Simulation summary

Calculations on SnCsSb [No. 186] with TPSS yield a cell volume per atom of 42 Å^3/atom.
Calculations on Xe [No. 229] (at 4 GPa) with r2SCAN+rVV10 yield a cell volume per atom of 42 Å^3/atom.